| crystal | space group | case | functional | remark | result |
|---|---|---|---|---|---|
| CoPd3Pt4Si8 | Pm | under uniaxial strain of +2.4% in the [100] direction | PET-OMat-S (machine-learned potential) | - | strain energy per atom 2.974 meV atom⁻¹; uniaxial stress (+ tensile, − compressive) 2.671 GPa |
| Si4TiZr | Amm2 | +1% (001) biaxial strain | PET-MAD-S 1.6 (machine-learned potential) | - | strain energy per atom 2.812 meV atom⁻¹; average in-plane stress (tensile positive) 2.885 GPa |
| Bi3SbTe6 | R3m | (0001)-plane biaxial strain: -3%, cell clamped out of plane | GFN1-xTB (tight binding) | - | strain energy per atom 17.53 meV atom⁻¹; average in-plane stress (tensile positive) -3.305 GPa |
| PtRu5 | Pmmn | +0.75% (001) biaxial strain | MACE-MPA-0 (machine-learned potential) | - | strain energy per atom 3.285 meV atom⁻¹; average in-plane stress (tensile positive) 4.912 GPa |
| Co8Ta3Ti | P-4m2 | -2% (001) biaxial strain | PET-OMat-S (machine-learned potential) | - | strain energy per atom 11.47 meV atom⁻¹; average in-plane stress (tensile positive) -7.529 GPa |
| MoV3W4Zr2 | Cmm2 | under uniaxial strain of +1% in the [010] direction | MACE-MPA-0 (machine-learned potential) | - | strain energy per atom 1.112 meV atom⁻¹; uniaxial stress (+ tensile, − compressive) 2.204 GPa |
| L12 FeNi3 | - | -2% (001) biaxial strain | CHGNet 0.3.0 (machine-learned potential) | - | strain energy per atom 3.244 meV atom⁻¹; average in-plane stress (tensile positive) -2.531 GPa |
| Ba2SSe | P4/mmm | +2.4% (001) biaxial strain | PBEsol | - | strain energy per atom 11.31 meV atom⁻¹; average in-plane stress (tensile positive) 2.230 GPa |
| Bi2EuMg2 | P-3m1 | +1.6% (0001) biaxial strain | MACE-MPA-0 (machine-learned potential) | - | strain energy per atom 3.305 meV atom⁻¹; average in-plane stress (tensile positive) 1.021 GPa |
| W2S3Se | - | sheet, +1% biaxial strain in its plane | Stillinger-Weber (force field) | - | strain energy per atom 2.761 meV atom⁻¹; mean in-plane 2D stress (positive = tensile) 1.481 N/m |
| C2NbTa | P-6m2 | +2.25% (10-10) biaxial strain | LDA | doubtful: it includes the strain energy of another functional's geometry | strain energy per atom 34.19 meV atom⁻¹ |
| Al3AsGaP3 | R3m | under uniaxial strain of -1.2% in the [0001] direction | GFN1-xTB (tight binding) | - | strain energy per atom 1.185 meV atom⁻¹; uniaxial stress (+ tensile, − compressive) -1.445 GPa |
| GaIn3Te4 | I422 | -1.5% (110) biaxial strain | PET-MAD-S 1.6 (machine-learned potential) | - | strain energy per atom 2.186 meV atom⁻¹; average in-plane stress (tensile positive) -0.767 GPa |
| Co3LiO6 | C2/m | -2% (001) biaxial strain | PET-OMat-S (machine-learned potential) | - | strain energy per atom 8.185 meV atom⁻¹; average in-plane stress (tensile positive) -6.431 GPa |
| PtS4Zr | P2/m | under uniaxial strain of +1.5% in the [010] direction | vdW-DF-C09 | doubtful: it includes the strain energy of another functional's geometry | strain energy per atom 2.279 meV atom⁻¹ |
| Nb3W | P4/mmm | -0.8% (100) biaxial strain | PET-OMat-S (machine-learned potential) | - | strain energy per atom 0.935 meV atom⁻¹; average in-plane stress (tensile positive) -1.006 GPa |
| N6Ta5 | P63/mcm | under uniaxial strain of +1% in the [11-20] direction | PET-OMAD-S (machine-learned potential) | - | strain energy per atom 1.333 meV atom⁻¹; uniaxial stress (+ tensile, − compressive) 3.938 GPa |
| Cl6LuY | - | 2D sheet, biaxially strained in plane by +1.5% | PBEsol | - | strain energy per atom 1.763 meV atom⁻¹; mean in-plane 2D stress (positive = tensile) 0.378 N/m |
| AlBN2 | P3m1 | -1.2% uniaxial strain along [0001] | PBE | - | strain energy per atom 2.196 meV atom⁻¹; uniaxial stress (+ tensile, − compressive) -7.007 GPa |
| Al2NP | R3m | +1.6% axial strain along [1-100] at fixed cross-section | PBEsol | - | strain energy per atom 1.751 meV atom⁻¹; uniaxial stress (+ tensile, − compressive) 2.631 GPa |
| ZnGeN2 | P3m1 | +1.6% biaxial strain in the (10-10) plane | PBE | - | strain energy per atom 5.153 meV atom⁻¹; average in-plane stress (tensile positive) 4.330 GPa |
| In2Al3P2As3 | Cm | +0.8% uniaxial strain along [001] | PET-OMAD-S (machine-learned potential) | - | strain energy per atom 0.470 meV atom⁻¹; uniaxial stress (+ tensile, − compressive) 0.821 GPa |
| AlInO3 | Imma | (010)-plane biaxial strain: +2%, cell clamped out of plane | PBE | - | strain energy per atom 11.34 meV atom⁻¹; average in-plane stress (tensile positive) 8.866 GPa |
| Rb2PtF6 | P-3m1 | +0.75% shear strain between [11-20] and [1-100] | PET-OMat-S (machine-learned potential) | - | strain energy per atom 0.035 meV atom⁻¹; shearing stress 0.088 GPa |
| Cd4Hg4S7Se | Pm | -0.5% biaxial strain in the (001) plane | Stillinger-Weber (force field) | - | strain energy per atom 0.469 meV atom⁻¹; average in-plane stress (tensile positive) -0.575 GPa |
| Al5As3PSb | Imm2 | (001)-plane biaxial strain: +2.4%, cell clamped out of plane | PBE | - | strain energy per atom 12.16 meV atom⁻¹; average in-plane stress (tensile positive) 3.231 GPa |
| 27R-CSi | R3m | -2.4% (0001) biaxial strain | EDIP (force field) | - | strain energy per atom 19.72 meV atom⁻¹; average in-plane stress (tensile positive) -13.07 GPa |
| AuTe2I | Pmma | -3% biaxial strain in the (010) plane | MACE-MPA-0 (machine-learned potential) | - | strain energy per atom 6.564 meV atom⁻¹; average in-plane stress (tensile positive) -1.093 GPa |
| CGeSi2 | P3m1 | under uniaxial strain of +2.4% in the [11-20] direction | PBEsol | doubtful | strain energy per atom 2.661 meV atom⁻¹ |
| C5Si4Sn | P3m1 | (0001)-plane biaxial strain: -3.6%, cell clamped out of plane | PET-OMat-S (machine-learned potential) | - | strain energy per atom 48.24 meV atom⁻¹; average in-plane stress (tensile positive) -20.02 GPa |
| cubic AlN | F-43m | -1% (111) biaxial strain | PET-OMAD-S (machine-learned potential) | - | strain energy per atom 3.008 meV atom⁻¹; average in-plane stress (tensile positive) -4.738 GPa |
| Hf2NbO8Zr | Pmm2 | -1.5% (001) biaxial strain | PBE | - | strain energy per atom 9.337 meV atom⁻¹; average in-plane stress (tensile positive) -8.772 GPa |